clean ruthenium (101̄0) surface, tetrakis(dimethylamido)hafnium adsorbed on a full inhibitor layer of (dimethylamino)trimethylsilane (bound by SiMe3(NMe2) → SiC5H14N* + ½ H2; 2.2 per nm²), 0.92 nm² cell; rev-vdW-DF2//r2SCAN+rVV10 (remark: not checked against measurements; crowded by its periodic images; its electronic state is in doubt; r2SCAN+rVV10's magnetism here may be an artefact; the inhibitors move aside, over an unknown barrier); molecular E_ads, negative for exothermic adsorption -0.93 eV
a-HfO₂ (6.7 OH/nm²), reaction O-H* + HfCl4 → O-HfCl3* + HCl at a full inhibitor layer of trichloro(propyl)silane (bound by Si(nPr)Cl3 + H* → SiC3H7Cl2* + HCl; 2.5 per nm²), less one molecule per cell,, 1.19 nm² cell, gas at 10 Pa; transition-state theory on r2SCAN+rVV10 (remark: not checked against measurements; one patch of a glass that a learned potential made; with estimated vibrations); log10 of the site-normalized net reaction rate in s⁻¹ at 150 °C, with competing channels neglected 2.0; log10 of the site-normalized net reaction rate in s⁻¹ at 250 °C, with competing channels neglected 3.8; log10 of the site-normalized net reaction rate in s⁻¹ at 350 °C, with competing channels neglected 4.1